First-principles data

Q: What does DFT-r2SCAN give for CoPt$_2$NiGe$_4$ (Pm) (-0.8% [100] uniaxial strain)?
A: The longest Pt bond length in the first coordination shell is 3.029 angstrom and the average transverse strain is 0.337 %.

Q: What does DFT-PBE give for Pt$_2$Pd$_4$GeSi$_2$ (Amm2) (-1.6% [001] uniaxial strain)?
A: The longest Pt bond length in the first coordination shell is 3.266 angstrom and the average transverse strain is 0.620 %.

Task: estimate the DFT-PBEsol result for PtPdSi$_2$ (Pmc2$_1$).
Answer: longest Pt bond length in the first coordination shell 2.896 angstrom

Q: What does DFT-PBEsol give for PtNi3GeSi3 (Pm) (+2.4% uniaxial strain along [010])?
A: The longest Pt bond length in the first coordination shell is 2.763 angstrom and the average transverse strain is -0.919 %.

Q: What does DFT-r2SCAN give for PtAgCuAl (Pmmm) (+1.6% [010] uniaxial strain)?
A: The longest Pt bond length in the first coordination shell is 2.872 angstrom and the average transverse strain is -0.691 %.

Task: estimate the DFT-PBEsol result for PtPdNi$_2$Si$_4$ (Pm) (-1.2% isotropic strain within the (100) plane).
Answer: longest Pt bond length in the first coordination shell 2.816 angstrom and (100) out-of-plane strain 1.119 %

Q: What does DFT-PBE give for Fe$_2$Pt$_3$Ni$_3$ (C2/m) (+1% isotropic strain within the (001) plane)?
A: The longest Pt bond length in the first coordination shell is 2.789 angstrom and the (001) out-of-plane strain is -0.777 %.

Q: What does DFT-PBE give for PtNi7Si8 (Cm) (+3% uniaxial strain along [010])?
A: The longest Pt bond length in the first coordination shell is 2.772 angstrom and the average transverse strain is -1.216 %.

Task: estimate the DFT-PBE result for CoPtNi$_2$Si$_4$ (Pm) (-0.8% [100] uniaxial strain).
Answer: longest Pt bond length in the first coordination shell 2.828 angstrom and average transverse strain 0.290 %

Q: What does PBE+D3(BJ) give for HfPtS$_4$ (P2/m) (-1% [100] uniaxial strain)?
A: The longest Pt bond length in the first coordination shell is 2.439 angstrom and the average transverse strain is 0.124 %.

Q: What does DFT-PBEsol give for orthorhombic platinum monosilicide (+3% [001] uniaxial strain)?
A: The longest Pt bond length in the first coordination shell is 2.949 angstrom and the average transverse strain is -1.019 %.

Q: What does DFT-PBEsol give for PtAg2H2 (Immm) (+0.75% uniaxial strain along [010])?
A: The longest Pt bond length in the first coordination shell is 1.680 angstrom and the average transverse strain is -0.289 %.

Q: What does DFT-PBEsol give for Pt4Pd (C2/m) (-0.5% biaxial strain in the (001) plane)?
A: The longest Pt bond length in the first coordination shell is 2.781 angstrom and the (001) out-of-plane strain is 0.668 %.

Q: What does DFT-PBE give for CoPtSi$_2$ (P2$_1$) (-3% isotropic strain within the (001) plane)?
A: The longest Pt bond length in the first coordination shell is 3.194 angstrom and the (001) out-of-plane strain is 6.493 %.

Q: What does DFT-PBEsol give for RuCoIrPtSi$_8$ (Pmm2) (+2.4% isotropic strain within the (001) plane)?
A: The longest Pt bond length in the first coordination shell is 2.554 angstrom.

Task: estimate the DFT-PBEsol result for ZrPt$_3$Si$_4$ (Pm) (-3% isotropic strain within the (001) plane).
Answer: longest Pt bond length in the first coordination shell 3.132 angstrom and (001) out-of-plane strain 3.998 %